hydroxylated monoclinic HfO2(-111), with 2.3 terminal OH and 2.3 bridging OH per nm², reaction O-H* + HfCp(NMe2)3 → O-Hf(NMe2)3* + CpH (HfCp(NMe2)3 = (cyclopentadienyl)tris(dimethylamido)hafnium), 1.31 nm² cell; ωB97M-V//r2SCAN+rVV10 (remark: not checked against measurements); reaction energy from the separated reactants to the separated products: -1.90 eV